Task: estimate the HSE06 with spin-orbit coupling where it matters, at 300 K result for BiAl(BO3)2 in R-3.
Answer: conduction-band DOS effective mass from HSE06 8.09 m_0

Task: estimate the HSE06 hybrid DFT result for SmAgO2 in R-3m (remark: without spin-orbit coupling).
Answer: conduction-band DOS effective mass from HSE06 0.63 m_0, HSE06 Fermi surface complexity factor for electrons 1.1, m_e* (HSE06, lightest direction) 0.39 m_0, largest principal electron effective mass (HSE06) 0.85 m_0, smallest HSE06-calculated vertical energy difference between the electron band and the next band near the CB edge 2.94 eV and assured Fermi surface complexity factor for electrons from HSE06 1.1

Task: estimate the HSE06 with spin-orbit coupling where it matters, at 300 K result for zinc-blende GeSi in F-43m.
Answer: conduction-band DOS effective mass from HSE06 1.14 m_0

Q: What does HSE06 with spin-orbit coupling where it matters, at 300 K give for InAsS4 in I-4?
A: The conduction-band DOS effective mass from HSE06 is 0.82 m_0.